DFT results

formula, system, theory, remark, change in standard Gibbs free energy at 25 °C [kJ mol⁻¹]
"aqueous conversion of [VO(C6H6O7)(OH)(H2O)] (distorted octahedral, singlet, ligand bound by 1 alcohol O and 2 carboxyl O, protonated at carboxyl O ×2) to [VO(C6H7O7)(OH)2] (octahedral, singlet, ligand bound by 1 alcohol OH and 2 carboxyl O, protonated at carboxyl O ×2 and coordinated alcohol O)", "balanced by liquid water; ligand, in any protonation state: citrate", LC-ωPBE-D3(BJ)/SMD//B3LYP-D4 with no outer waters, not checked against measurements, 6.7